hexagonal close-packed nickel was studied in r2SCAN, where its energy relative to fcc equals 42.61 meV atom⁻¹, its Poisson's ratio (Voigt–Reuss–Hill average) equals 0.317, its longitudinal sound velocity vl (polycrystalline) equals 5.951 km/s, its transverse wave speed cT in a polycrystalline solid equals 3.083 km/s and its elastic Debye temperature θD equals 468.5 K. In the lab, Ni (Fm-3m) shows a longitudinal speed of sound of 6040 m/s (298 K) and a transverse speed of sound of 3078 m/s (293 K, unmagnetised, hard). In the lab, Ni (fcc, Fm-3m) shows a Debye temperature of 375 K. In the lab, Ni (phase not stated) shows a Poisson's ratio of 0.31 (commercially pure, 99.5% Ni).
hcp platinum (P63/mmc) was studied in TPSS (remark: doubtful: it includes the strain energy of another functional's geometry), where its energy relative to fcc equals 60.70 meV atom⁻¹.
Within GFN1-xTB (tight binding), Ag (Im-3m) is found to have an energy relative to fcc of 40.20 meV atom⁻¹.
hexagonal close-packed aluminum (started as hcp) was studied in LDA (VWN) (remark: doubtful: it includes the strain energy of another functional's geometry), where its energy relative to fcc equals 33.84 meV atom⁻¹.